PBE predicts that an atomically thin sheet of MoWS₄ (-2% in-plane uniaxial strain perpendicular to the shortest lattice vector) has a CBM depth below vacuum of 4.07 eV.